Simulation summary

reaction AlH3(N(CH3)3)* → AlH2(N(CH3)3)* + H* on Al/Co-terminated CoAl(110) precovered with 3.3 CH2CHCH2 per nm², simulation cell of 0.91 nm² in the surface plane
functional: rev-vdW-DF2
Al–H distance in the transition state, breaking bond: 2.43 Å
absolute value of the transition-state imaginary frequency, frozen slab: 459 cm^-1
net adsorbate charge at the transition state from Bader analysis: 0.28 e
ZPE correction to the forward barrier: -0.05 eV

reaction AlH3(N(CH3)3)* → AlH2(N(CH3)3)* + H* on Mo(110) precovered with 2.3 (Cp) per nm², simulation cell of 1.75 nm² in the surface plane
functional: rev-vdW-DF2
Al–H distance in the transition state, breaking bond: 2.21 Å
absolute value of the transition-state imaginary frequency, frozen slab: 369 cm^-1
net adsorbate charge at the transition state from Bader analysis: -0.04 e
ZPE correction to the forward barrier: -0.06 eV